Simulation summary

r²SCANh run on ordered Mg0.5Cd0.5Se (P-4m2, no. 115) finished: calculated least direct gap = 2.59 eV, density = 4.46 g/cm³, energy above competing phases = 5 meV/atom
DFT-HSE06 run on Ca7Ti8SnO24 (I-4m2, no. 119) finished: energy of formation = -3.1 eV/atom
DFT-r2SCAN run on AgB3O5 (Pna21, no. 33) finished: energy of formation = -2.2 eV/atom
r²SCAN, from the Fermi surface run on G-phase Sc6Co16Si7 finished: mean plasma frequency = 1.44 eV